Computed values

RPBE predicts that the (111) facet of Fe2AlB2 MAB phase has an adsorption energy of H by RPBE of -0.351 eV.
RPBE gives the (101) facet of V2Pt3 (Immm, no. 71) (slab: large) an adsorption energy of H by RPBE of -0.45 eV, an adsorption energy of S by RPBE of -2.159 eV and an adsorption energy of H less that of S by RPBE of 1.71 eV.
RPBE predicts that the (410) surface of ScRh4Si2 (Pnma) has an adsorption energy of H by RPBE of -0.88 eV, an adsorption energy of CO by RPBE of -1.974 eV and an adsorption energy of H less that of CO by RPBE of 1.10 eV.
RPBE gives La3Pd4Ge4 (Immm, no. 71) an adsorption energy of H by RPBE of -0.365 eV, an adsorption energy of CO by RPBE of -0.90 eV and an adsorption energy of H less that of CO by RPBE of 0.53 eV.
RPBE predicts that the (112) facet of La4Ni3RuSi4 (Pmm2, no. 25) (slab: large) has an adsorption energy of H by RPBE of -0.52 eV, an adsorption energy of CO by RPBE of -1.95 eV and an adsorption energy of H less that of CO by RPBE of 1.43 eV.
RPBE predicts that the (01-12) surface of NiTiF6 (R-3) (remark: relaxed again to an a axis 12% longer than its try's) has an adsorption energy of H by RPBE of 1.04 eV.
RPBE gives Zr8N7 (C2/m, no. 12) an adsorption energy of H by RPBE of -0.471 eV.
RPBE predicts that the (110) facet of Pt3Si (C2/m, no. 12) has an adsorption energy of H by RPBE of -0.421 eV, an adsorption energy of CO by RPBE of -1.57 eV and an adsorption energy of H less that of CO by RPBE of 1.15 eV.
RPBE gives the (100) surface of Bi5S8 (F-43m) (remark: relaxed again to a volume 9% larger than its try's) an adsorption energy of H by RPBE of -0.82 eV.
RPBE gives the (001) facet of Fe3Al4 (I4/mmm, no. 139) an adsorption energy of H by RPBE of -0.289 eV.
RPBE predicts that the (110) surface of Ag2ZnGeTe4 (I-4) (remark: relaxed again to a volume 13% larger than its try's) has an adsorption energy of H by RPBE of 0.61 eV.
RPBE predicts that the (001) facet of SrSn3Sb4 (Pnma, no. 62) (remark: relaxed again to a volume 8% larger than its try's) has an adsorption energy of H by RPBE of -0.46 eV, an adsorption energy of OH by RPBE of -1.40 eV and an adsorption energy of H less that of OH by RPBE of 0.94 eV.
RPBE gives the (0001) facet of Tl4Bi (R-3m, no. 166) (remark: relaxed again to a volume 10% larger than its try's) an adsorption energy of H by RPBE of 0.74 eV.
RPBE predicts that the (001) facet of Cu3VS4 (I-42m, no. 121) has an adsorption energy of H by RPBE of 0.77 eV.
RPBE predicts that the (112) surface of Fe2CoAl (Immm) has an adsorption energy of H by RPBE of -0.55 eV, an adsorption energy of OH by RPBE of -0.46 eV and an adsorption energy of H less that of OH by RPBE of -0.09 eV.
RPBE predicts that the (11-21) facet of ZrMoP (P-62m, no. 189) has an adsorption energy of H by RPBE of -1.06 eV, an adsorption energy of Cl by RPBE of -2.37 eV and an adsorption energy of H less that of Cl by RPBE of 1.31 eV.
RPBE predicts that the (100) facet of ScTiN2 (I4_1/amd, no. 141) (slab: large) has an adsorption energy of H by RPBE of 0.46 eV, an adsorption energy of OH by RPBE of -0.705 eV and an adsorption energy of H less that of OH by RPBE of 1.17 eV.
RPBE gives the (110) facet of zinc-blende BeSe (F-43m, no. 216) an adsorption energy of H by RPBE of 1.75 eV.
RPBE gives the (100) facet of Rb2Cd5As4 (Cmcm, no. 63) (remark: relaxed again to a volume 9% larger than its try's) an adsorption energy of H by RPBE of 0.43 eV, an adsorption energy of O by RPBE of 0.95 eV and an adsorption energy of H less that of O by RPBE of -0.53 eV.
RPBE gives the (130) facet of Hf4SiN2 (Cmcm, no. 63) an adsorption energy of H by RPBE of -1.15 eV.
RPBE gives the (001) surface of GdNi2Cd (Pmma) an adsorption energy of H by RPBE of -0.25 eV, an adsorption energy of O by RPBE of -1.51 eV and an adsorption energy of H less that of O by RPBE of 1.27 eV.
RPBE gives the (110) facet of Hg2SnSiAs4 (I-4, no. 82) (remark: relaxed again to a volume 9% larger than its try's) an adsorption energy of H by RPBE of -0.24 eV.
RPBE gives the (001) surface of SrCaAu2 (Pmma) an adsorption energy of H by RPBE of -0.082 eV, an adsorption energy of CO by RPBE of -0.36 eV and an adsorption energy of H less that of CO by RPBE of 0.28 eV.
RPBE gives the (11-21) facet of Eu3H (P6_3/mcm, no. 193) an adsorption energy of H by RPBE of -0.68 eV.